With DFT (r2SCAN), we obtain for Ca2Pt in Fm-3m, No. 225 an absorptive part of the interband relative permittivity at 3 eV of 3.0 and an absorptive part of the interband relative permittivity at 5 eV of 3.0.